First-principles data

- HfSn2S6 (P-31m), sheet, 3 layers: OFR2 ionization energy 6.74 eV
- B₂PSb (11-20) (R3m), 5.2 Å film: TM (remark: doubtful) work function 5.33 eV
- Al₂In₂PSb₃ (Pm), Sb-site Sn (site 1 of 3), 1 in 12: PET-OMat-S (machine-learned potential) substitution energy 0.65 eV
- FeS₄Yb₂ (I4₁/amd), Fe-site Cu, 1 in 4: PBEsol largest spin moment on one atom 3.255 μB
- Al₂InN₅Sc₂ (010) (Imm2), 4.4 Å film: PBEsol surface energy 1.06 J/m2
- Ru₆SbTi₅ (Immm), neutral Ti vacancy (site 3 of 3), 24-atom cell: r2SCAN (remark: doubtful: the average over energy may be far from the value at the Fermi level itself, and can even change the other way) density of states within about 0.4 eV of the Fermi level 0.417 states/eV per atom
- Al₅CoTaTi₃ (P4mm): EAM (force field) (remark: doubtful: it relaxed to a cell whose proportions differ from the given one's by over 8%; without LO-TO splitting) top optical phonon 290 cm-1
- As₂BaNiTi (100) (I-4m2), 8.0 Å film: r2SCAN work function 3.90 eV